transformation of the singlet [SnCl2(OH)3(H2O)]⁻ octahedron into the singlet [SnCl2(OH)3]⁻ trigonal bipyramid with water as solvent, balanced with H2O(l) by ωB97M-V/SMD//B3LYP-D4 with 12 explicit outer waters and a learned potential's vibrations (remark: not checked against measurements; unsure by about 10 kJ/mol) → standard Gibbs energy change at 25 °C 29.0 kJ/mol
aqueous conversion of [La(OH)2(H2O)5]⁺ (distorted pentagonal bipyramidal, singlet) to [La(OH)2(H2O)4]⁺ (octahedral, singlet), balanced with H2O(l) by PBE0-D3(BJ)/SMD//B3LYP-D4 with no outer waters (remark: not checked against measurements) → standard Gibbs energy change at 25 °C -5.8 kJ/mol
aqueous conversion of [MoOCl(OH)3(H2O)]⁻ (distorted octahedral, doublet) to [MoOCl(OH)3]⁻ (trigonal bipyramidal, doublet), balanced with H2O(l) by r2SCAN-D4/SMD//B3LYP-D4 with no outer waters (remark: not checked against measurements) → standard Gibbs energy change at 25 °C -12.5 kJ/mol
the aqueous conversion of [Cu(NCS)(H2O)3] (distorted tetrahedral, singlet, ligand bound by 1 N) to [Cu(NCS)(H2O)] (linear, singlet, ligand bound by 1 N), balanced by liquid water; ligand, in any protonation state: thiocyanate by LC-ωPBE-D3(BJ)/SMD//B3LYP-D4 with no outer waters (remark: not checked against measurements) → standard Gibbs energy change at 25 °C -17.7 kJ/mol
aqueous conversion of [NiF2(OH)(H2O)3]⁻ (distorted octahedral, triplet) to [NiF2(OH)(H2O)2]⁻ (square pyramidal, triplet), balanced with H2O(l) by PBE0-D3(BJ)/SMD//B3LYP-D4 with no outer waters (remark: not checked against measurements) → standard Gibbs energy change at 25 °C 0.2 kJ/mol
aqueous conversion of [Bi(C3H4N2)(H2O)7]³⁺ (dodecahedral, singlet, ligand bound by 1 ring N, protonated at ring N) to [Bi(C3H4N2)(H2O)8]³⁺ (capped square antiprismatic, singlet, ligand bound by 1 ring N, protonated at ring N), balanced by liquid water; ligand, in any protonation state: pyrazole by PBE0-D3(BJ)/SMD//B3LYP-D4 with no outer waters (remark: not checked against measurements) → standard Gibbs energy change at 25 °C 15.0 kJ/mol
aqueous conversion of [WO(OH)2(H2O)3]⁺ (distorted octahedral, doublet) to [WO(OH)2(H2O)2]⁺ (square pyramidal, doublet), balanced with H2O(l) by LC-ωPBE-D3(BJ)/SMD//B3LYP-D4 with no outer waters (remark: not checked against measurements) → standard Gibbs energy change at 25 °C 7.9 kJ/mol
aqueous conversion of [Sr(OH)(H2O)7]⁺ (distorted square antiprismatic, singlet) to [Sr(OH)(H2O)6]⁺ (pentagonal bipyramidal, singlet), balanced with H2O(l) by r2SCAN-D4/SMD//B3LYP-D4 with no outer waters (remark: not checked against measurements) → standard Gibbs energy change at 25 °C 12.9 kJ/mol
aqueous conversion of [Co(SO4)(H2O)5]⁺ (octahedral, singlet, ligand bound by 1 sulfuryl O) to [Co(HSO4)(OH)(H2O)4]⁺ (octahedral, quintet, ligand bound by 1 sulfuryl O, protonated at sulfuryl O), balanced by liquid water; ligand, in any protonation state: sulfate by ωB97M-V/SMD//B3LYP-D4 with no outer waters (remark: not checked against measurements) → standard Gibbs energy change at 25 °C 41.1 kJ/mol
aqueous conversion of [VOF3(H2O)]⁻ (distorted trigonal bipyramidal, doublet) to [VOF3(H2O)2]⁻ (octahedral, doublet), balanced with H2O(l) by LC-ωPBE-D3(BJ)/SMD//B3LYP-D4 with no outer waters (remark: not checked against measurements) → standard Gibbs energy change at 25 °C 16.9 kJ/mol
the aqueous conversion of [Fe(C3H11N2)(OH)(H2O)4]³⁺ (octahedral, sextet, ligand bound by 1 amine N, protonated at amine N) to [Fe(C3H11N2)(OH)(H2O)3]³⁺ (trigonal bipyramidal, sextet, ligand bound by 1 amine N, protonated at amine N), balanced by liquid water; ligand, in any protonation state: 1,3-diaminopropane by PBE0-D3(BJ)/SMD//B3LYP-D4 with no outer waters (remark: not checked against measurements) → standard Gibbs energy change at 25 °C 22.9 kJ/mol
aqueous conversion of [Cu(C5H7O2)(H2O)4]⁺ (octahedral, doublet, ligand bound by 2 carbonyl O) to [Cu(C5H7O2)(H2O)3]⁺ (square pyramidal, doublet, ligand bound by 2 carbonyl O), balanced by liquid water; ligand, in any protonation state: acetylacetonate by ωB97M-V/SMD//B3LYP-D4 with 12 explicit outer waters and a learned potential's vibrations (remark: not checked against measurements; unsure by about 10 kJ/mol) → standard Gibbs energy change at 25 °C 5.0 kJ/mol